DFT results

Crystal	Symmetry	System	Functional	Result
YPO₄	-	slab cut parallel to the (100) plane, around 10 Å in thickness	DFT-LDA	EA 2.39 eV
Cd6Te5S	P31m	-	PBE0@PBE	calculated bandgap 2.13 eV